Simulation summary

α-cristobalite SiO2(101) surface with 4.9 single silanol groups/nm², reaction O-Hf(OiPr)3* → O-Hf(OH)(OiPr)2* + MeCH=CH2 (alkene elimination; following O-H* + Hf(OiPr)4 → O-Hf(OiPr)3* + iPrOH; the grafted Hf is bonded to one O and one OH of the surface), calculated in a cell of 1.63 square nanometers by RPBE//r²SCAN+rVV10 (remark: not checked against measurements) → energy of reaction including desorption of the gaseous product 0.31 eV, ΔE (reaction, separated products, best site found) 0.28 eV, ΔE to the adsorbed products (before desorption) 0.38 eV, desorption energy of the gaseous byproduct -0.07 eV
GaP (F-43m) with S on 1.56% of the P sites (3.9×10²⁰ cm⁻³), periodic array of neutral dopants, at the undoped r2SCAN lattice, no spin-orbit coupling by LAK on r²SCAN geometries (remark: not checked against measurements; the sampled k-points may miss some valleys) → height of the Fermi level above the conduction band bottom 0.129 eV
non-crystalline TeO2, reaction Te-O + HF → Te-F + H-O of one molecule with one Te-O bond, attack at the Te of one TeO4 unit, 2.13 Å bond taken as typical, leaving O shared by 2 Te with a bridging angle of 132° by PBE0-D3(BJ) on r²SCAN+rVV10 geometries (remark: the same calculation in r2SCAN+rVV10 missed its lab check on reaction energies; a learned potential made the glass; other bonds change too; the molecule splits at another bond first; the attacked bond doesn't fully break) → reaction energy ΔE referenced to the isolated molecule and the bare glass, negative if favorable -0.11 eV
(0001) β-Si3N4 bearing 6.0 Si-H bonds and 6.0 NH groups per nm², etch step (*N)2(*NH)SiH + HCl(g) → (*N)2(*NH)SiCl + H2(g) (HCl replacing H), computational cell spanning 1.50 nm² in the surface plane by r²SCAN+rVV10 → ZPE correction to Ea (adsorbed state → TS) -0.01 eV, vibrational zero-point correction to the saddle-point energy relative to the infinitely separated reactants 0.03 eV, vibrational zero-point correction to ΔE_ads of the unreacted molecule 0.05 eV, zero-point vibrational energy (ZPVE) correction to the reaction energy, with reactants and products at infinite separation -0.11 eV
hydroxylated monoclinic HfO2(001), with 7.6 bridging OH per nm², C atom (bonded to 3 H and N; one of 2 alike) of intact adsorbed HNMe2, coverage 0.95 per nm² by PBEsol ΔSCF on r²SCAN+rVV10 geometries (remark: its lab check passed, but had no case like this) → C 1s binding energy (referenced to the vacuum level of the adsorbate-free surface, calibrated to one measured line) 290.53 eV
m-zirconium oxide, C dopant on an O site complexed with an Al dopant on a Zr site (C_O–Al_Zr), lowest-energy configuration for each charge state by HSE06 (remark: the supercell may bias an open shell's anisotropy; not checked against measurements) → formation energy shift per percent of tensile biaxial (001) strain, q = +2, at EF = EV -62 meV/%, dE_f/dε (uniaxial stress ∥ [100], tensile ε > 0, q = +2, EF = E_VBM) -40 meV/%
the reaction Mo(CH2CHCH2)4* → Mo(CH2CHCH2)3(CH2CHCH)* + H* on Mo(110) precovered with 11.4 O per nm², 1.75 nm² cell by harmonic transition-state theory on RPBE//rev-vdW-DF2 (remark: the layer has a lower arrangement that the search missed; the layer rearranges into a higher form than its reference, and a lower one may exist; a lower path may have been missed; may be too fast, as any rise to the separated fragments isn't counted; the reactant is unbound in this method, so this means little) → log10 k_fwd (s⁻¹) at 200 °C -4.3, log10 k_fwd (s⁻¹) at 300 °C -1.2, log10 k_fwd (s⁻¹) at 400 °C 1.0
non-crystalline Y2Si2O7, reaction Y-O + NH3 → Y-NH2 + H-O of one molecule with one Y-O bond, at one 2.26 Å bond picked for a low transition state and for a low product, with the attacked Y bonded to 8 O, and the leaving O to 1 Si and 2 Y at angles of 98° and 141° to the bond, with the molecule beside it, before it reacts by r²SCAN+rVV10 (remark: a learned potential made the glass; other bonds change too) → Bader charge on Y at the site of attack 2.31 e, Bader charge on the leaving O atom -1.56 e, partial charge (Bader) on the molecule's N -1.34 e, QTAIM charge of the transferred H atom 0.45 e
the reaction SiH2I2* → SiHI2* + H* on Si-terminated CoSi2(111) precovered with 0.7 iPr-dad per nm², 1.49 nm² cell, iPr-dad: 1,4-diisopropyl-1,4-diazabutadiene by RPBE//rev-vdW-DF2 (remark: not checked against measurements) → ΔE of reaction with adsorbates at infinite separation -0.97 eV
bixbyite In2O3 (Ia-3), Mg on In's site next to Si on In's site, charge +1, spin 1/2, on the In site with 6 O at a mean 2.18 Å and the In site with 6 O at a mean 2.19 Å, about C1 symmetry, nucleus: O with 1 Mg at 2.13 Å and 2 In at 2.13 to 2.24 Å, with the most spin by PBEsol on HSE06 geometries (remark: a lower, rearranged state exists) → Fermi contact hyperfine coupling a_iso of ¹⁷O -25.4 MHz, axial component of the ¹⁷O hyperfine tensor, (A∥ − A_iso)/2 -93.7 MHz, oxygen-17 quadrupole coupling constant (QCC) -8.51 MHz, atomic spin population (Voronoi partitioning) 0.637 electrons
Al_Ga + H near the interface of amorphous Al2O3 on amorphous InGaZnO4, z = 2.6 Å into amorphous InGaZnO4, with z = 0 at interface 2 by r2SCAN (remark: one site in one model; not checked against measurements) → defect passivation energy, H2 molecule reference, mid-gap Fermi level of amorphous InGaZnO4 (negative = energy released) -1.77 eV
zinc-blende GaAs (F-43m), As on Ga's site next to B on Ga's site, charge 0, Cs symmetry, local vibrational mode: the 2nd highest of 3 by HSE06 at r²SCAN's lattice → harmonic wavenumber for a supercell of 64 lattice sites with single-k-point sampling 544 1/cm
fluorinated α-Al2O3(0001), θ(F) = 10.2 nm⁻², ligand transfer F* + SiHCl(CH3)2 → H* + SiFCl(CH3)2, which hands H to a top Al atom (originally bonded to 2 O and 2 F), simulation cell with a 1.37 nm² cross-section parallel to the surface by r²SCAN+rVV10 (remark: the starting site has a lower form) → ΔZPE of activation from the adsorbed state 0.00 eV, change in zero-point energy from the separated reactants to the transition state 0.03 eV, change in zero-point energy on adsorption, before reaction 0.03 eV, ZPE(separated products) − ZPE(separated reactants) -0.02 eV
tantalum monocarbide (Fm-3m, No. 225), Ar interstitial (Ar_i), Ar kicks one C atom off its site and occupies it, Ar pressure of 1 bar, assuming no compound formation by PBEsol on rescaled r²SCAN geometries (remark: not checked against measurements; the small cell strains the interstitial, raising its energy) → log10 of the equilibrium concentration of dissolved Ar in atoms per host atom at 100 °C -194.6, log10 of the equilibrium concentration of dissolved Ar in atoms per host atom at 400 °C -110.5, log10 of the equilibrium concentration of dissolved Ar in atoms per host atom at 800 °C -71.5
Ta(NH2)I4* dissociation into TaI4* + NH2* on the nitrogen-terminated (10-11) surface of ε-TaN by rev-vdW-DF2 (remark: this method missed its lab check; the barrier may be far too high, as the path may not begin at the reactant's lowest pose; only an estimate, as no saddle converged) → activation barrier relative to the adsorbed reactant 1.02 eV
cubic (zinc blende) Al0.75Sc0.25N with 2.08% cation substitution by Ca and 2.08% anion substitution by O, zero pressure, one Al35Sc12CaN47O SQS by r2SCAN (remark: not checked against measurements) → unit-cell parameter a 4.511 angstrom